[BEEF-vdW on rescaled rev-vdW-DF2 geometries] I in place of one Ru atom 3.0 Å below the Ru(10-10) surface (remark: the same calculation in rev-vdW-DF2 missed its lab check on pure metals): substitution energy of I for Ru (I referenced to gas-phase HI minus ½ H2, Ru to solid Ru) = 3.85 eV, E_segr from a like site at 4.6 Å depth to this site (negative if exothermic) = 0.12 eV
[rev-vdW-DF2] single P_Al defect 2.9 Å beneath the Al-terminated NiAl(100) surface (remark: this method missed its lab check on pure metals; the clean slab may be magnetic): P-on-Al defect formation energy E_f (chemical potentials: gas-phase PH3 − 3/2 H2 for P, elemental solid for Al) = 0.96 eV
[BEEF-vdW on rescaled rev-vdW-DF2 geometries] single Pt-for-Si substitution in the terminating Si plane of ZrSi2(021), axes c < a < b (remark: the same calculation in rev-vdW-DF2 missed its lab check on pure metals): substitution energy of Pt for Si relative to bulk Pt and bulk Si = -0.13 eV, E_segr from a like site at 5.6 Å depth to this site (negative if exothermic) = -0.57 eV
[r2SCAN+rVV10 on rescaled rev-vdW-DF2 geometries] one P atom filling a single Al vacancy 4.4 Å beneath the Al/Ir-terminated (110) facet of IrAl (remark: the same calculation in rev-vdW-DF2 missed its lab check on pure metals): P-on-Al defect formation energy E_f (chemical potentials: gas-phase PH3 − 3/2 H2 for P, elemental solid for Al) = 2.92 eV
[rev-vdW-DF2] single Ni-for-Mo substitution 2.3 Å deep in the Mo/Si-terminated (110) slab of tetragonal MoSi2 (remark: this method missed its lab check on pure metals): E_f(Ni_Mo) referenced to solid Mo and FM bulk Ni = 1.87 eV, E_segr from a like site at 4.6 Å depth to this site (negative if exothermic) = -0.23 eV
[BEEF-vdW on rescaled rev-vdW-DF2 geometries] W in place of one Nb atom 0.7 Å below the Si-terminated NbSi2(10-12) surface (remark: the same calculation in rev-vdW-DF2 missed its lab check on pure metals): substitution energy of W for Nb relative to bulk W and bulk Nb = 0.58 eV, E_segr from a like site at 4.1 Å depth to this site (negative if exothermic) = -0.13 eV
[RPBE on rescaled rev-vdW-DF2 geometries] Mo(110) with one top-layer Mo atom replaced by Hf (remark: the same calculation in rev-vdW-DF2 missed its lab check on pure metals): substitution energy of Hf for Mo relative to bulk Hf and bulk Mo = -1.00 eV, E_segr from a like site at 4.4 Å depth to this site (negative if exothermic) = -0.57 eV
[BEEF-vdW on rescaled rev-vdW-DF2 geometries] In_Si defect 3.0 Å beneath the Co/Si-terminated (100) surface of CoSi (remark: the same calculation in rev-vdW-DF2 missed its lab check on pure metals; the clean slab may be magnetic): In-on-Si defect formation energy E_f (chemical potentials: gas-phase InH3 − 3/2 H2 for In, elemental solid for Si) = 0.68 eV
[PBEsol on r2SCAN geometries] Cu_Zr in a-Zr61Ni39, sample mean, one value per site (remark: not checked against measurements; a learned potential made the glass; only 2 sites gave a value): energy of substitution with Cu and Zr chemical potentials taken from the bulk elements = 0.76 eV
[r2SCAN+rVV10 on rescaled rev-vdW-DF2 geometries] P substituting for one Co atom at a depth of 3.8 Å in Si-terminated CoSi2(111) (remark: the same calculation in rev-vdW-DF2 missed its lab check on pure metals; the thin clean slab is slightly more stable with its upper planes slid): substitution energy ΔE_sub (P source: PH3 gas minus 3/2 H2, Co sink: bulk ferromagnetic Co) = 1.20 eV
[r²SCAN] Si_Ti in a-TiSi, sample mean, one value per site (remark: not checked against measurements; a learned potential made the glass): energy of substitution with Si and Ti chemical potentials taken from the bulk elements = 1.71 eV
[r2SCAN+rVV10 on rescaled rev-vdW-DF2 geometries] one Cu atom filling a monovacancy 1.9 Å beneath the Pd(100) surface (remark: the same calculation in rev-vdW-DF2 missed its lab check on pure metals): substitution energy of Cu for Pd relative to bulk Cu and bulk Pd = -0.30 eV, E_segr from a like site at 3.9 Å depth to this site (negative if exothermic) = -0.03 eV